Computed values

compound & system & method & remark & result \\
\hline
decomposition of adsorbed CH$_3$CO to adsorbed CH$_3$ and adsorbed CO on the Ru(10$\bar{1}$5) surface & - & optB88-vdW//rev-vdW-DF2 & not checked against measurements & reaction energy at infinite separation of the adsorbed species -0.63 eV \\
a-InGaO (In:Ga = 2:1) & O atom (bonded to 3 In and 1 Ga; 2.74 Å from the defect) at interstitial H (charge -1; as H on metal; nearest metals In at 1.8 Å, In at 2.2 Å, In at 2.5 Å, In at 3.0 Å and In at 3.2 Å) & HSE06 on r²SCAN geometries & such values missed their lab check; a learned potential made the glass; usually not the lowest form at this charge; includes a lasting rearrangement of the glass & nuclear quadrupole coupling constant C_Q of ¹⁷O 2.17 MHz \\
the gas-phase dissociation HfF4(SMe2) → HfF4 + Me2S & - & PBE0-D3(BJ)//ωB97X-D3(BJ) & not checked against measurements & bond dissociation energy D_0 0.75 eV \\
N-doped Si (Fd-3m, 9.2×10²⁰ cm⁻³, 1.85 at.% substitutional N) & periodic impurity array (q = 0), undoped r2SCAN latt. params., site sym. 3m & r2SCAN & another form is close in energy, and other methods may prefer it & direction-averaged linear strain of the lattice at zero stress -0.516 %; Δa/a per unit doping concentration -5.62 Å3 \\